hydroxylated m-HfO₂(-111) with terminal and bridging OH coverages of 2.3 and 2.3 nm⁻², C atom (in C2F3O2; bonded to 2 O and C) of the adsorbed product of the step OH* + CF3COOH → O2CCF3* + H2O, coverage 0.76 per nm²
functional: HSE06 ΔSCF on r2SCAN+rVV10 geometries
remark: not checked against measurements; the product may have lower forms; less sure, as electrons probably drifted into a level that the hole pulls down
C 1s core-level shift with respect to C bound to 2 O and another C in gaseous CF₃COOH: -2.03 eV

bare Si(100) in the p(2×2) buckled-dimer reconstruction, C atom (bonded to H, 2 C and Hf; one of 5 alike) of intact adsorbed HfCp(NMe2)3, coverage 0.85 per nm²
functional: r2SCAN ΔSCF on r2SCAN+rVV10 geometries
remark: not checked against measurements; partly dissociated, with a bond stretched by over 18%; less sure, as electrons probably drifted into a level that the hole pulls down
C 1s core-level shift with respect to C bound to H, 2 C and Hf in gas-phase CpHf(NMe2)3: 0.42 eV
final-state (screening) part of the C 1s shift (relative to C bonded to H, 2 C and Hf in gaseous HfCp(NMe2)3): -1.39 eV

O(2×1)/Mo(110) with threefold-hollow adsorption at θ_O = 0.5, C atom (in C2H5O; bonded to 3 H and C) of reacted Si(OEt)4 (split into C6H15O3Si (on Mo and O) and C2H5O (on Mo)), coverage 0.89 per nm²
functional: RPBE ΔSCF on r2SCAN+rVV10 geometries
remark: not checked against measurements; other products may be lower
core-level C 1s binding-energy shift (relative to C bonded to 3 H and C in gaseous Si(OEt)4, after adding the adsorbate-free surface's work function): -0.48 eV

clean NiSi(010) (Pnma setting, b the shortest axis), C atom (bonded to H and 2 C, and to Ni of the surface; one of 2 alike) of intact adsorbed MgCp2, coverage 0.89 per nm²
functional: RPBE ΔSCF on r2SCAN+rVV10 geometries
remark: not checked against measurements; the thin slab distorts; the surface is metastable, as it has a lower form; partly dissociated, with a bond stretched by over 18%; at best metastable, as a reacted form is lower
core-level C 1s binding-energy shift (relative to C bonded to H, 2 C and Mg in gaseous MgCp2, after adding the adsorbate-free surface's work function): -1.15 eV

bare RuAl(110), C atom (in C4F3; bonded to 2 F and C) of reacted hexafluorobutadiene (split into 3 × F (on Al and Ru) and C4F3 (on Al and Ru)), coverage 1.00 per nm²
functional: RPBE ΔSCF on r2SCAN+rVV10 geometries
remark: not checked against measurements; other products may be lower
E_B(C 1s) + Φ(adsorbate-free surface) − E_B(C 1s, C bonded to 2 F and C in C₄F₆ gas): -3.24 eV

bare MgO(100), C atom (bonded to 2 C and N) of intact adsorbed aniline, coverage 0.71 per nm²
functional: HSE06 ΔSCF on r2SCAN+rVV10 geometries
remark: not checked against measurements
ΔE_B(C 1s) relative to C bound to N and 2 C in aniline(g): -0.31 eV

β-Si₃N₄ (0001) with surface densities of 6.0 nm⁻² for NH₂ and 6.0 nm⁻² for NH, C atom (in C4H8O; bonded to 2 H and 2 C; one of 2 alike) of reacted butanal (turned into C4H10NO (with NH2 from the slab, on Si)), coverage 0.67 per nm²
functional: r2SCAN ΔSCF on r2SCAN+rVV10 geometries
remark: not checked against measurements; other products may be lower
core-level C 1s binding-energy shift (relative to C bonded to 2 H and 2 C in gaseous butanal, 1.52 and 1.52 Å from its heavy neighbours): -1.58 eV
initial-state part of the C 1s shift (relative to C bonded to 2 H and 2 C in gaseous butanal, 1.52 and 1.52 Å from its heavy neighbours): -0.47 eV
final-state (screening) part of the C 1s shift (relative to C bonded to 2 H and 2 C in gaseous butanal, 1.52 and 1.52 Å from its heavy neighbours): -1.11 eV

TiN(100) (clean surface), C atom (bonded to 3 H and C; one of 3 alike) of intact adsorbed AlEt3, coverage 0.86 per nm²
functional: RPBE ΔSCF on r2SCAN+rVV10 geometries
remark: not checked against measurements; the hole is probably overscreened in this small cell
core-level C 1s binding-energy shift (relative to C bonded to 3 H and C in gaseous AlEt3, after adding the adsorbate-free surface's work function): -2.06 eV